Calculated properties

[r2SCAN+rVV10] RhSr4 (Cmmm): formation energy = -0.13 eV/atom
[r2SCAN+rVV10] PdSnI4 (C2/c): formation energy = -0.37 eV/atom
[r2SCAN+rVV10] MnFr2Te2S6 (P-3c1): formation energy = -0.69 eV/atom
[DFT-r2SCAN] AuLaOS (P21): formation energy = -2.12 eV/atom
[DFT-r2SCAN] InAu4Mg2Y (R-3m): formation energy = -0.61 eV/atom
[DFT-r2SCAN] PdCu6Ge (P-6m2): formation energy = -0.05 eV/atom
[r2SCAN+U] K3FeF6 (Fm-3m): formation energy = -2.91 eV/atom
[r2SCAN+rVV10] Ba2IrInN (P4/mmm): formation energy = -0.57 eV/atom